DFT results

## hydroxylated α-Al2O3(0001), with 15.3 bridging OH per nm², Br atom (in Br3Hf; bonded to Hf; accepting an H bond from O; Br-Hf 2.56 Å; one of 2 alike) of the adsorbed product of the step O-H* + HfBr4 → O-HfBr3* + HBr, coverage 0.73 per nm²
r²SCAN+rVV10 results
remark: the product may have lower forms
H···A distance as acceptor A in O–H···A: 2.45 Å
height h above the top non-H atom of the adsorbate-free slab: 2.9 Å